Computed values

r2SCAN+rVV10 predicts that a free-standing ZrO2 slab (parent phase: polar orthorhombic Pca21, orientation: (001), cation layers: 6) (polar axis c, bare, faces named by its polarization as cut) (remark: not checked against measurements; the film left that phase as it relaxed, and what it became depends on the search) has an effective co-ordination number of cation layer 1, counting inwards from the face with positive bound polarisation charge of 4.8, an effective co-ordination number of cation layer 2, counting inwards from the face with positive bound polarisation charge of 5.7, an effective co-ordination number of cation layer 3, counting inwards from the face with positive bound polarisation charge of 5.7, an effective co-ordination number of cation layer 4, counting inwards from the face with positive bound polarisation charge of 5.8, an effective co-ordination number of cation layer 5, counting inwards from the face with positive bound polarisation charge of 5.7 and an effective co-ordination number of cation layer 6, counting inwards from the face with positive bound polarisation charge of 4.8.
r2SCAN+rVV10 predicts that a slab model of the tetragonal Hf0.5Zr0.5O2 (001) surface (P42/nmc, free-standing, 6 cation layers) (indexed on a 3.6 × 3.6 × 5.2 Å cell, Hf and Zr in alternate planes, with 1 HCl taken up on each face per 26 Å² cell) (remark: not checked against measurements; the film left that phase as it relaxed, and what it became depends on the search) has a mean effective coordination number CN_eff for cation plane 1 from the top surface and its counterpart from the bottom surface of 5.4, a mean effective coordination number CN_eff for cation plane 2 from the top surface and its counterpart from the bottom surface of 6.6 and a mean effective coordination number CN_eff for cation plane 3 from the top surface and its counterpart from the bottom surface of 6.6.
r2SCAN+rVV10 predicts that a free-standing (110)-oriented film of polar orthorhombic HfO2 (Pmn21, 3 cation layers thick) (indexed on a 3.4 × 5.1 × 3.8 Å cell, bare) (remark: not checked against measurements) has a mean effective coordination number CN_eff for cation plane 1 from the top surface and its counterpart from the bottom surface of 5.7 and a mean effective coordination number CN_eff for cation plane 2 from the top surface and its counterpart from the bottom surface of 6.8.
r2SCAN+rVV10 predicts that a free-standing (100) film of 4 cation layers cut from body-centred tetragonal (P42/mnm) GaN (indexed on a 5.5 × 5.5 × 3.2 Å cell, bare) (remark: not checked against measurements) has a mean effective coordination number CN_eff for cation plane 1 from the top surface and its counterpart from the bottom surface of 3.4 and a mean effective coordination number CN_eff for cation plane 2 from the top surface and its counterpart from the bottom surface of 3.9.
r2SCAN+rVV10 predicts that a free-standing (101)-oriented anatase TiO2 film (I41/amd, 2 cation layers thick) (bare) (remark: not checked against measurements) has a mean effective coordination number CN_eff for cation plane 1 from the top surface and its counterpart from the bottom surface of 5.1.
r2SCAN+rVV10 gives a freestanding (001)-oriented film of θ-phase Al2O3 (C2/m, 8 cation layers thick) (indexed on a 11.8 × 2.9 × 5.6 Å cell, bare) (remark: not checked against measurements) a mean effective coordination number CN_eff for cation plane 1 from the top surface and its counterpart from the bottom surface of 4.0, a mean effective coordination number CN_eff for cation plane 2 from the top surface and its counterpart from the bottom surface of 4.9, a mean effective coordination number CN_eff for cation plane 3 from the top surface and its counterpart from the bottom surface of 4.9 and a mean effective coordination number CN_eff for cation plane 4 from the top surface and its counterpart from the bottom surface of 4.9.